DFT results

Q: What does LAK on r²SCAN geometries give for an O atom (bonded to 1 In and 3 Zn; 3.84 Å from the defect) at interstitial H (charge +1; as a hydroxyl; nearest metals Zn at 2.2 Å, Ga at 2.4 Å, Zn at 2.6 Å, Zn at 2.7 Å and In at 2.7 Å) in amorphous InGaZnO4 generated with a cooling rate of 270 K/ps (remark: such values missed their lab check; a learned potential made the glass)?
A: The C_Q(¹⁷O) is 1.58 MHz.